DFT-PBE run on Mg3Zn5Te8 (Cm) finished: electron effective mass = 0.12 m_e
DFT-PBE run on In2AlPAs2 (Cm) finished: electron effective mass = 0.04 m_e